First-principles data

Sr4Cu4SbAs3 (I4mm) was studied in GGA-PBEsol, where its formation energy per atom equals -0.7 eV atom⁻¹.
MoMnCo2 intermetallic (P4/mmm) was studied in r²SCAN+rVV10 (remark: doubtful), where its density of electronic states g(E) within roughly 0.4 eV on either side of the Fermi level equals 0.709 states/eV per atom, its spin polarization near the Fermi level equals 1.38 % and its largest atomic spin magnetic moment equals 3.260 μB.
Within r²SCAN+D3(BJ), a Sn_{Ga} center in SrZn3Ga intermetallic (I4mm) (on 1 of 5 sublattice sites) is found to have a density of electronic states g(E) within roughly 0.4 eV on either side of the Fermi level of 0.389 states/eV per atom.
Within r²SCAN, the (110) surface of Ti3InAl2 (P4/mmm) (8.1 Å film) is found to have a work function φ of 4.1 eV.
The (110) surface of Hf2VZn (P4/mmm) (16.2 Å film) was studied in HSE, where its calculated band gap equals 0.0 eV.
Within PET-OMat-S (machine-learned potential), Rb3TiCl6 (rubidium titanium chloride) (R-3) is found to have an atomic volume of 33 Å³/atom.
The (001) face of K2ZnF4 (potassium zinc fluoride) (I4/mmm) (13.0 Å thick film) was studied in r²SCAN+D3(BJ), where its ionisation energy equals 5.5 eV.
Within r²SCAN, a neutral V_{P} center (site 3 of 4) in Al5P4Sb (Cm) (calculated in a cell of 30 atoms) is found to have a mean outward relaxation of the nearest neighbours around the defect of -0.161 angstrom and a displacement d_max of the most displaced host atom of 0.366 angstrom.
A neutral Vac_{Ni} center (site 1 of 3) in V3Ni5 intermetallic (Pbam) (calculated in a cell of 32 atoms) was studied in HSE, where its density of electronic states g(E) within roughly 0.4 eV on either side of the Fermi level equals 0.614 states/eV per atom.
A Mn_{Cr} center in CrCo2Ga Heusler alloy (on 1 of 8 sublattice sites) was studied in r²SCAN, where its substitution energy E_sub equals -0.6 eV.
HfTiN2 (hafnium titanium nitride) (Pmmn) was studied in WC, where its density of electronic states g(E) within roughly 0.2 eV on either side of the Fermi level equals 0.348 states/eV per atom.
Within HISS, Ge6SiC(11-20) (R3m) (5.7 Å thick film) is found to have a calculated band gap of 0.0 eV.